Simulation summary

According to Stillinger-Weber (force field), zinc blende CdTe ([001] axis strained uniaxially by +2.4%) has an E(ε) − E(0) of 1.987 meV atom⁻¹ and a σ_uniaxial (tensile > 0) of 0.779 GPa.

At the LCBOP (force field) level, lonsdaleite (C) (+1.6% biaxial strain in (0001), no Poisson relaxation) shows an E(ε) − E(0) of 10.88 meV atom⁻¹ and an average of the two in-plane principal stresses (tension taken as positive) of 18.59 GPa.

At the DFT-PBE level, HgZnTe2 (P-4m2) (-2.25% uniaxial strain along [110]) shows an E(ε) − E(0) of 1.521 meV atom⁻¹ and a σ_uniaxial (tensile > 0) of -0.608 GPa.

At the SevenNet-0 (machine-learned potential) level, AgAl (P-6m2, #187) ([0001] axis strained uniaxially by +2.4%) shows an E(ε) − E(0) of 2.280 meV atom⁻¹ and a σ_uniaxial (tensile > 0) of 1.749 GPa.

According to PET-OMat-S (machine-learned potential), Pb5SSe2Te2 (R3m, #160) (ε_biax = -1.2% in the (0001) plane) has an E(ε) − E(0) of 1.569 meV atom⁻¹ and an average of the two in-plane principal stresses (tension taken as positive) of -0.661 GPa.

According to DFT-PBEsol, Li3Cd (Fm-3m, #225) ([111] axis strained uniaxially by +1.5%) has an E(ε) − E(0) of 0.317 meV atom⁻¹ and a σ_uniaxial (tensile > 0) of 0.566 GPa.

According to MEAM (force field), MnFeNi2 (C2/m, #12) ([100] axis strained uniaxially by +2%) (remark: not the ground state) has an E(ε) − E(0) of 2.966 meV atom⁻¹ and a σ_uniaxial (tensile > 0) of 4.076 GPa.

At the DFT (LDA) level, Ge5Si (Imm2, #44) ([100] axis strained uniaxially by -3%) shows an E(ε) − E(0) of 9.304 meV atom⁻¹ and a σ_uniaxial (tensile > 0) of -4.736 GPa.

According to SevenNet-l3i5 (machine-learned potential), SnS (Pnma, #62) ([001] axis strained by +2%, remaining dimensions unchanged) has an E(ε) − E(0) of 0.974 meV atom⁻¹ and a σ_uniaxial (tensile > 0) of 0.584 GPa.

According to PET-OMat-S (machine-learned potential), Ti3MoSi4 (Pmmm, #47) (ε_biax = -1.5% in the (010) plane) has an E(ε) − E(0) of 6.396 meV atom⁻¹ and an average of the two in-plane principal stresses (tension taken as positive) of -4.799 GPa.

According to DFT-r2SCAN, Al2NP (P-4m2) (+2.4% biaxial strain in the (110) plane) has an E(ε) − E(0) of 10.71 meV atom⁻¹ and an average of the two in-plane principal stresses (tension taken as positive) of 4.673 GPa.

At the SevenNet-0+D3(BJ) (machine-learned potential) level, MoCrS4 (P-6m2, #187) (ε_biax = -1.2% in the (0001) plane) shows an E(ε) − E(0) of 3.790 meV atom⁻¹ and an average of the two in-plane principal stresses (tension taken as positive) of -3.290 GPa.